{"compound": "amorphous GaZnO_x (Ga/Zn = 1/2)", "system": "Zn atom (neighbours O at 1.99, 2.00 and 2.02 Å; H at 1.61 Å; nearest metal Zn at 2.70 Å; 1.61 Å from the defect) at interstitial H (charge -1; as H on metal; nearest metals Zn at 1.6 Å, Zn at 1.7 Å, Zn at 2.9 Å, Zn at 3.1 Å and Ga at 3.2 Å)", "method": "r2SCAN ΔSCF", "remark": "not checked against measurements; a learned potential made the glass; usually not the lowest form at this charge; without the cell's charged background, about 0.2 eV higher per unit of positive charge", "Zn 2p core-level binding energy shift relative to the Zn average in the defect-free film [eV]": 0.07}
{"compound": "w-Al0.67Sc0.33N:(Si,C) with Si substituting 8.33% of cations and C substituting 8.33% of anions", "system": "stress-free, single Al28Sc16Si4C4N44 special quasirandom structure, collective polarization reversal through the hexagonal-BN-like intermediate", "method": "DFT (r2SCAN)", "remark": "the same calculation in r2SCAN+rVV10 missed its lab check; real films switch at far lower fields", "ideal coercive field from the steepest point of the switching energy profile, forward [MV/cm]": 16.3, "intrinsic coercive field from the maximum slope of the switching path, backward [MV/cm]": 16.1}
{"compound": "bare Ta(110)", "system": "Ru atom (in C8H10O2Ru; bonded to 6 C, and to 3 Ta of the surface) of the adsorbed product of the step Ru(dmbd)(CO)3 → Ru(dmbd)(CO)2* + CO* (dmbd = 2,3-dimethylbutadiene), coverage 0.81 per nm²", "method": "r2SCAN ΔSCF on r2SCAN+rVV10 geometries", "remark": "not checked against measurements; the product may have lower forms; less sure for a transition metal in a compound", "core-level Ru 3d5/2 binding-energy shift (relative to Ru bonded to 7 C in gaseous Ru(dmbd)(CO)3, after adding the adsorbate-free surface's work function) [eV]": -2.45, "initial-state part of the Ru 3d5/2 shift (relative to Ru bonded to 7 C in gaseous Ru(dmbd)(CO)3, after adding the adsorbate-free surface's work function) [eV]": 0.18, "final-state (screening) part of the Ru 3d5/2 shift (relative to Ru bonded to 7 C in gaseous Ru(dmbd)(CO)3, after adding the adsorbate-free surface's work function) [eV]": -2.63}
{"compound": "4H-SiC", "space_group": "P63mc", "system": "O on C's site next to S on C's site, 4H polytype, charge +1, spin 1/2, on the hexagonal site of C and the hexagonal site of C, about C1 symmetry, nucleus: O with 3 Si at 1.77 to 1.87 Å, part of the defect, 1.81 Å from the atom with the most spin", "method": "hybrid DFT (HSE06)", "remark": "probably depends on the cell's size; sensitive to the k-mesh", "smallest-magnitude principal value of the ¹⁷O hyperfine tensor [MHz]": -93.7, "intermediate-magnitude principal value of the ¹⁷O hyperfine tensor [MHz]": -94.6, "¹⁷O A-tensor eigenvalue of largest magnitude [MHz]": -98.7, "core spin-polarisation contribution to A_iso(¹⁷O) [MHz]": -1.42}
{"compound": "amorphous In-Ga oxide (In:Ga = 1:5)", "system": "O vacancy holding one H (charge 0; as H on metal; the missing O was bonded to 1 In and 2 Ga; nearest metals Ga at 1.8 Å, Ga at 2.2 Å, In at 2.2 Å, Ga at 2.9 Å and Ga at 3.3 Å)", "method": "DFT (r2SCAN)", "remark": "not checked against measurements; a learned potential made the glass; it may ionize in a larger cell; this form is never the stable one in HSE06", "rms width of the whole ESR spectrum from In, Ga and H hyperfine coupling [mT]": 117.9, "square root of the second central moment of the full EPR spectrum due to In, Ga and H hyperfine interactions without the nucleus contributing most [mT]": 26.0, "spin delocalization (participation ratio, fraction of the ~180-atom cell)": 0.027}
{"compound": "wurtzite ZnO", "space_group": "P63mc", "system": "Ag on Zn's site next to a vacancy of O, net spin 1 μB at charge 0 and 0 μB at charge -1", "method": "hybrid DFT (HSE06)", "remark": "one charge is never the lowest (negative U); such values missed their lab check", "reorganization energy in charge state 0, from the optimized geometry of charge state -1 [eV]": 0.76, "Huang–Rhys factor on the q = 0 potential energy surface, starting from the q = -1 structure": 34, "ħω_eff, charge state q = 0, along the 0/-1 configuration coordinate [meV]": 18, "reorganization energy in charge state -1, from the optimized geometry of charge state 0 [eV]": 0.81, "Huang–Rhys factor on the q = -1 potential energy surface, starting from the q = 0 structure": 30, "ħω_eff, charge state q = -1, along the 0/-1 configuration coordinate [meV]": 23}
{"compound": "amorphous oxide with a metal composition of In:Ga:Zn = 2:1:1", "system": "O atom (neighbours In at 2.00 Å (which has 4 O), In at 2.08 Å (6 O), In at 2.14 Å (4 O); 3.24 Å from the defect) at an O vacancy holding one H (charge -1; as H on metal; the missing O was bonded to 3 In and 1 Zn; nearest metals Zn at 1.7 Å, In at 1.9 Å, In at 2.0 Å, In at 2.4 Å and Ga at 3.7 Å)", "method": "r2SCAN ΔSCF", "remark": "not checked against measurements; a learned potential made the glass; it may ionize in a larger cell; metals trap two of the electrons, and in HSE06 such forms are almost never as stable as charge +1; without the cell's charged background, about 0.2 eV higher per unit of positive charge", "O 1s core-level binding energy shift relative to the O average in the defect-free film [eV]": -0.98}
{"compound": "initially bare Si0.5Ge0.5(100)-p(2×2) with buckled dimers after adsorption of 6.5 Cl per nm²", "system": "removal of one surface atom as SiCl(g), lateral cell area of 1.23 nm²", "method": "RPBE//r2SCAN+rVV10", "remark": "not checked against measurements; an upper bound; one random arrangement of the alloy", "energy of removal at the most favourable site found, using surface ligands where any are needed [eV]": 4.17}
{"compound": "amorphous oxide with a metal composition of In:Ga:Zn = 1:2:1", "system": "Zn atom (bonded to 4 O; 2.40 Å from the defect) at interstitial H (charge -1; as a hydroxyl; nearest metals Zn at 2.3 Å, Zn at 2.4 Å, Zn at 2.6 Å, Ga at 2.8 Å and Ga at 3.5 Å)", "method": "LAK on r2SCAN geometries", "remark": "such values missed their lab check; a learned potential made the glass; metals trap two of the electrons, and in HSE06 such forms are almost never as stable as charge +1; includes a lasting rearrangement of the glass; the sign means little, as η is near 1", "C_Q (e²qQ/h) of ⁶⁷Zn [MHz]": 20.9}
{"compound": "solid Cu(C10H12NO)2 (C10H12NO has SMILES CC(C)N=c1cccccc1[O-])", "system": "molecular crystal structure, sp. gr. P41212, primitive cell containing 4 f.u.", "method": "rev-vdW-DF2", "density [g/cc]": 1.407, "lattice constant a [Å]": 11.759, "lattice constant c [Å]": 13.247, "lowest optical phonon frequency at Γ [cm^-1]": 22}
{"compound": "aqueous scission of the Si-Si bond in Si(OH)2-Si by HF2⁻ together with NH4⁺ on the edge of a 10-atom silicon cage terminated with H, a cluster model of Si (100)", "system": "associative reaction path, 1 M etchant as a preformed complex, 3 added explicit waters", "method": "LC-ωPBE-D3(BJ)/SMD//B3LYP-D4", "remark": "this method missed its lab check; the change with temperature is unreliable", "base-10 logarithm of the per-bond Eyring rate in s⁻¹ at 80 °C and a pre-associated etchant concentration of 1 mol L⁻¹": 2.2}
{"compound": "an extra Ar atom in amorphous TiSi", "system": "in one cell, at the highest saddle of the easiest endless path, with nearby atoms Ti 2.31, Ti 2.33, Ti 2.38, Ti 2.52, Ti 2.92 Å away", "method": "DFT (r2SCAN)", "remark": "a learned potential made the glass", "Bader effective charge of Ar [e]": -0.39, "approximate partial molar volume of argon (per atom) [Å^3]": 28.3, "max. displacement u_max of the host atoms (reached by Si) [Å]": 1.08}
{"compound": "amorphous GaZnO_x (Ga/Zn = 2/1)", "system": "Ga atom (bonded to 4 O at 1.85 to 1.87 Å), non-defective cell, melt-quench realization 6", "method": "HSE06 on r2SCAN geometries", "remark": "such values missed their lab check; a learned potential made the glass", "⁷¹Ga quadrupolar coupling constant C_Q [MHz]": 7.0}
{"compound": "ordered GeSe0.75S0.25", "space_group": "P-1", "system": "Ge-site Y (Y(Ge)), ordered alloy, site 2i, nearest neighbors S ×1 and Se ×2, mean distance 2.53 Å, μ set to pure-element values", "method": "rev-vdW-DF2 with HSE06 band edges", "remark": "not converged with the cell's size; not checked against measurements", "defect formation energy at mid-gap [eV]": -3.21, "lowest-formation-energy charge state at midgap [e]": 1}
{"compound": "H on the O sublattice in amorphous HfO2/amorphous SiO2 between TiN(001) electrodes with 1.7 excess O per square nanometre", "system": "2.1 Å from the electrode's outer plane at interface 2 (with the amorphous SiO2), at a site bonded to 1 Si + 1 Ti, 8.6×10¹³ per cm²", "method": "hybrid DFT (HSE06)", "remark": "one site in one model", "change in the electrode's Bader electron count caused by the defect": 0.53, "atoms-in-molecules (AIM) net charge on the hydrogen atom [e]": -0.72}
{"compound": "the reaction Ru(cyclo[CH2CHCHCHCHCH])* → Ru* + cyclo[CH2CHCHCHCHCH]* on Al/Ru-terminated RuAl(110)", "method": "RPBE//rev-vdW-DF2", "remark": "this method puts whole depositions too far uphill; an adsorbate's ring lies on the surface, and has nearly left its metal", "reaction energy with each species adsorbed separately [eV]": 0.34}
{"compound": "reaction Al(CH3)2Cl* → Al(CH3)Cl* + CH3* on Al/Ni-terminated NiAl(110) precovered with 1.2 iPr-dad per nm²", "system": "1.64 nm² cell, iPr-dad: 1,4-diisopropyl-1,4-diazabutadiene", "method": "optB88-vdW//rev-vdW-DF2", "remark": "the same calculation in rev-vdW-DF2 missed its lab check on clean surfaces' barriers; the clean surface's cell may differ in width", "transition-state destabilization relative to the clean surface, both energies referenced to the gas (positive = less stable) [eV]": -0.04}
{"compound": "SiF3-Ge(GeH3)3 + HO2⁻ reaction in aqueous solution (Si–Ge bond oxidation, SiGe cluster model)", "system": "with 3 extra water molecules treated explicitly, 1 mol L⁻¹ etchant, oxidation via a multistep mechanism", "method": "r2SCAN-D4/SMD//B3LYP-D4", "remark": "this method missed its lab check; the change with temperature is unreliable; another path, with a much lower barrier, may be taken instead; ωB97M-V's barriers for Ge and SiGe are far above those from measured etch rates", "log10 k (Eyring, per bond, k in s⁻¹, 80 °C, 1 M etchant)": 7.9}
{"compound": "RP-phase Sr4Ti3O10 co-doped with 1 La at the Sr site and 1 Sc at the Ti site per 2 f.u.", "system": "lowest-energy arrangement found, stress-free, space group P1, axes of the ideal Ruddlesden-Popper cell with a ≤ b", "method": "DFT (LDA)", "remark": "the same calculation in r2SCAN+rVV10 missed its lab check; the Ruddlesden-Popper cell can't hold tilts that may lower it; the cell is polar, so this may be a frozen ferroelectric's response", "wavenumber of the soft transverse optical phonon polarised along a [cm^-1]": 114, "soft-mode wavenumber along b [cm^-1]": 114, "ω_soft (E ∥ c) [cm^-1]": 190, "relative contribution of the soft mode to the lattice dielectric constant along a": 0.17, "b-axis soft-mode contribution normalized to the b-axis ionic dielectric constant": 0.13, "proportion of the ionic dielectric response along c arising from the soft phonon": 0.14}
{"compound": "(0001) face of β-Si3N4 bearing 6.0 NH2 and 6.0 NH per 100 Å²", "system": "reaction N-H* + Y(MeCp)3 → N-Y(MeCp)2* + MeCpH (first ligand exchange), periodic cell with a 1.50 nm² cross section", "method": "r2SCAN+rVV10", "vacuum-aligned highest occupied eigenvalue of the initial slab [eV]": -4.24, "energy of the slab's lowest unoccupied state relative to the vacuum level before reaction [eV]": -0.54, "outward dipole change Δμ per cell (TS − initial surface) [e Å]": 0.01, "Hirshfeld net atomic charge of the reacting nitrogen in the activated complex [e]": -0.37}
{"compound": "Nb4N3", "space_group": "I4/mmm", "system": "Ag diffusing by the vacancy mechanism, substituting for Nb, as a complex with a vacant Nb site", "method": "HSE06 on r2SCAN geometries", "remark": "not checked against measurements; a hybrid on so coarse a k-mesh is unreliable in a metal; activation energies built on it missed their lab check", "migration energy in the (001) plane [eV]": 4.12}
{"compound": "clean Si(100)-p(2×2) asymmetric-dimer surface after addition of 13.5 F/nm²", "system": "one impact of a neutral 50 eV Ar atom, θ_i = 0°, aim point 0.1 Å off the centre of the largest gap between the top atoms, impact parameters 1.44 Å to F (0.5 Å below the top) and 0.89 Å to Si (3.5 Å below the top), T = 0 K, depth zero at the host's topmost atom and positive inward", "method": "r2SCAN molecular dynamics", "remark": "the slab is thin for this impact; one trajectory, not a mean", "projectile depth in the 26.8 fs snapshot [Å]": 0.88, "projectile depth in the 31.4 fs snapshot [Å]": 1.51, "projectile depth in the 39 fs snapshot [Å]": 2.35, "projectile depth in the 95.3 fs snapshot [Å]": 3.22, "projectile depth in the 221.3 fs snapshot [Å]": 4.34, "projectile depth in the 347.3 fs snapshot [Å]": 4.16}
{"compound": "the reaction C2H5* → CH3* + CH2* on Si/Ti-terminated C54-TiSi2(131) (axes a < b < c)", "method": "rev-vdW-DF2", "remark": "this method missed its lab check", "forward activation barrier from the adsorbed reactant [eV]": 1.08}
{"compound": "gaseous GeH(OH)", "system": "name: hydrido(hydroxo)germanium", "method": "binary-encounter-Bethe (BEB) theory on Hartree-Fock orbitals with an ωB97M-V threshold", "remark": "this method missed its lab check", "maximum of the total ionization cross section σ_ion(E) for electron collisions [Å²]": 5.68}
{"compound": "amorphous In-Zn oxide (In:Zn = 5:1)", "system": "O atom (bonded to 4 In; 2.86 Å from the defect) at interstitial H (charge -1; as a hydroxyl; nearest metals Zn at 2.4 Å, In at 2.6 Å, In at 2.6 Å, In at 2.7 Å and In at 2.9 Å)", "method": "DFT (r2SCAN)", "remark": "not checked against measurements; a learned potential made the glass; metals trap two of the electrons, and in HSE06 such forms are almost never as stable as charge +1; includes a lasting rearrangement of the glass; without the cell's charged background, about 0.2 eV higher per unit of positive charge; with the core hole its sign may differ", "O 1s XPS binding energy shift (initial-state approximation) referenced to the mean of all O sites in the defect-free film [eV]": 0.30, "initial-state ΔBE(O 1s) vs. the same atom without the defect [eV]": 0.07}
{"compound": "c-In2O3", "system": "Ga–F complex (Ga(In)–F(i)), charge-state-specific ground-state geometry", "method": "DD-r2SCAN", "remark": "the supercell may bias an open shell's anisotropy; not checked against measurements", "biaxial strain coefficient of the defect formation energy ((001) plane, tensile positive), lowest value over all orientations, charge state 0 [meV/%]": -20, "maximum dE_f/dε over defect orientations for biaxial tensile strain in the (001) plane, charge state 0 [meV/%]": 20, "lowest slope of formation energy vs. tensile strain among defect orientations, uniaxial stress along [110], charge 0 [meV/%]": -56, "strain derivative of the defect formation energy for uniaxial stress along [110] (tensile strain positive), charge state 0, maximum over defect orientations [meV/%]": 42}
{"compound": "gas-phase ligand exchange Co(Me-amd)2 + AlH3 → CoH(Me-amd) + AlH2(Me-amd)", "system": "Me-amd: N,N'-dimethylacetamidinate", "method": "PW6B95-D3(BJ)//ωB97X-D3(BJ)", "remark": "not checked against measurements", "heat of reaction ΔH at 298 K [kJ mol⁻¹]": -60.9}
{"compound": "Al2O3/Al0.25Ga0.75N(0001)", "system": "O atom (bonded to 3 Al at 1.74 to 1.90 Å; 2.2 Å from the defect's centre; 3.0 Å into the amorphous Al2O3 from the interface at the Ga face (0001) of Al0.25Ga0.75N) at an O vacancy (charge 0; 3.6 Å into the amorphous Al2O3 from the interface at the Ga face (0001) of Al0.25Ga0.75N) in a stack", "method": "HSE06 ΔSCF", "remark": "atoms' shifts narrowly missed their lab check; one small model of the interface; the glass has partly ordered", "ΔE_B(O 1s) relative to the same atom in the defect-free system [eV]": 0.10}
{"compound": "gaseous C2H3F", "system": "name: fluoroethylene", "method": "binary-encounter-Bethe (BEB) theory on G0W0 levels//ωB97X-D3(BJ)", "remark": "not checked against measurements", "12 eV total electron ionisation (EI) cross-section [Å²]": 0.144, "15 eV total electron ionisation (EI) cross-section [Å²]": 0.481, "20 eV total electron ionisation (EI) cross-section [Å²]": 1.48, "30 eV total electron ionisation (EI) cross-section [Å²]": 3.38, "50 eV total electron ionisation (EI) cross-section [Å²]": 5.20, "70 eV total electron ionisation (EI) cross-section [Å²]": 5.78}
{"compound": "ordered Hf0.5Zr0.5O2", "space_group": "Pc", "system": "W–H complex (W(Hf)–H(i)), polar orthorhombic phase, Hf and Zr in alternate (001) planes, charge 0, C1 symmetry, local vibrational mode: the highest of 3, mainly a stretch of W-H", "method": "DFT (r2SCAN)", "fraction of the mode's kinetic energy localized on the defect's H atom": 0.99}
{"compound": "the first transition state in the aqueous cleavage of the Si-Ge bond of SiH3-GeH3 (a cluster model of SiGe) by HF2⁻ with NH4⁺", "system": "3 further explicit waters, etchant at 1 mol/L, its parts already together, associative path; at this point: Si-F forms and 2 H transfers", "method": "B3LYP-D4/C-PCM", "Si–Ge distance to the leaving group [Å]": 2.453, "modulus of the imaginary frequency ω_i [cm^-1]": 164, "r(Si–F, forming) [Å]": 2.148, "angle between the incoming and leaving groups at the reaction center [degrees]": 179}
{"compound": "a-HfO2 surface at a coverage of 6.7 OH/nm²", "system": "band of the O-H stretch of weakly hydrogen-bonded OH bonded to two Hf (one mode per cell) at the reacting site after the step O-H* + O-HfCl3* → (O)2HfCl2* + HCl (earlier: HfCl4 binds at O-H and loses Cl as HCl), lateral cell size 1.2 nm²", "method": "r2SCAN+rVV10", "remark": "such values missed their lab check in r2SCAN+rVV10; one small patch, and a learned potential made the glass; the product may have lower forms", "harmonic vibrational frequency [cm^-1]": 3638, "ν̃_harm with H replaced by ²H [cm^-1]": 2648}